Calculated properties

Within r2SCAN+rVV10, monoclinic Rh2RuS4 (No. 12) is found to have a computed VBM–CBM gap of 0.00 eV. The (001) surface of Hf17Ge18 (P21) (slab: large) was studied in r²SCAN, where its r²SCAN adsorption energy of N equals -1.25 eV. Within r²SCAN, the (10-17) face of rhombohedral sodium indate (No. 166) is found to have a surface energy of 0.92 J/m^2. marcasite-type nickel diselenide (No. 58) was studied in HSE06, where its computed smallest direct gap equals 1.72 eV. monoclinic Ir3O7 (No. 15) was studied in r²SCAN, where its max. atomic moment equals 0.26 Bohr magnetons, its spontaneous magnetization equals 0.00 T, its magnitude of the spin polarization at the Fermi level equals 0.00 % and its energetic preference for ferromagnetism over the lowest-lying alternative ordering equals -8 meV per magnetic atom. The (110) surface of Cr2Te4O11 (P21) was studied in r²SCAN, where its surface energy equals 0.78 J/m^2. Within r²SCAN, tetragonal Fe3Pt (No. 123) is found to have a heat of formation of -0.18 eV atom⁻¹. SrMg2I6 (P-31m) was studied in r²SCAN, where its K0 equals 24 GPa.